DFT results

NaAuCl<sub>2</sub> (space group Amm2)
functional: PBE
N(E) within ~0.2 eV of E<sub>F</sub>: 0.086 states/eV per atom

ZrMoN2 (space group P-3m1), +2% uniaxial strain along [0001]
functional: WC
N(E) within ~0.2 eV of E<sub>F</sub>: 0.291 states/eV per atom

24R-silicon carbide, +3% biaxial strain in the (0001) plane
functional: GFN1-xTB (tight binding)
theoretical E<sub>g</sub>: 2.0 eV
measured: unstrained SiC (24R, R3m): band gap 2.73 eV

ordered W<sub>0.5</sub>Mo<sub>0.5</sub>Se<sub>3</sub>, 2D slab
functional: PBEsol
average nearest-neighbor distance: 2.380 angstrom
geometric thickness (center to center of the outermost atoms): 7.742 angstrom
lattice constant a: 4.778 angstrom
b: 4.867 angstrom
mean first-shell distance at the Se site: 2.463 angstrom

Al2NP (space group R3m)
functional: MACE-MPA-0+D3(BJ) (machine-learned potential)
B<sub>0</sub>: 120 GPa

Co<sub>2</sub>Ni<sub>3</sub>Cu<sub>3</sub> (space group P4mm), -1% biaxial strain in the (110) plane
functional: EAM (force field)
energy difference ΔE with respect to the unstrained lattice: 1.231 meV/atom
average in-plane stress (tensile positive): -1.792 GPa

Mo5B6 (space group Cmmm), -3% biaxial strain in the (001) plane
functional: PBEsol
lattice constant a: 2.975 angstrom
b: 21.61 angstrom
unit-cell parameter c: 3.230 angstrom
mass density: 8.708 g/cc
average nearest-neighbor distance: 2.010 angstrom
minimum distance from Mo to its nearest neighbors: 2.279 angstrom

cesium sodium indium chloride (space group Fm-3m)
functional: vdW-DF2
volume: 31 A^3/atom